First-principles data

TlRaCl3 (Pnma) was studied in DFT (r2SCAN), where its crystal density equals 5.20 g/cc, its E_hull (compound itself excluded from the hull) equals 49 meV per atom and its cohesive energy of the solid equals 3.65 eV/atom.